DFT results

Within r2SCAN meta-GGA, FeN2Sr (P2_1/c) is found to have a ρ × λ (worst axis) of 598 ×10⁻¹⁶ Ω m² and a spin polarisation of the current of -17 %.